In4P3Sb in P1, Al on the In site (site 1 of 8), 1 out of 16; DFT (PBEsol); substitution energy E_sub: -0.41 eV
CdZn3Se4 in Pmm2, Li on the Zn site (site 2 of 2), 1 out of 12; r2SCAN+D3(BJ) (remark: doubtful); substitution energy E_sub: 0.16 eV
HfSe3 in P21/m, Co substituting for Se (site 1 of 3), 1 in 24; r2SCAN meta-GGA (remark: doubtful: it includes the strain energy of another functional's geometry); substitution energy E_sub: 0.96 eV
Ti5Mo3C2N2 in C2, P on the C site (next to 3 Mo and 3 Ti), 1 out of 6; DFT-LDA (remark: doubtful: it includes the strain energy of another functional's geometry); substitution energy E_sub: 1.72 eV
BaHg2 in Imma, Au substituting for Hg, 1 in 16; r2SCAN+SOC (remark: doubtful: it includes the strain energy of another functional's geometry); substitution energy E_sub: -0.23 eV
zinc-blende InP in F-43m, Re substituting for In, 1 in 16; HSE06 hybrid DFT (remark: doubtful: it includes the strain energy of another functional's geometry); substitution energy E_sub: 2.34 eV
Rb2GeCl4Br2 in I4/mmm, Te on the Cl site, 1 out of 16; vdW-DF2 (remark: doubtful: it includes the strain energy of another functional's geometry); substitution energy E_sub: 2.59 eV
Nb3In in Pm-3n, Pb substituting for In, 1 in 8; DFT (PBEsol); substitution energy E_sub: 0.34 eV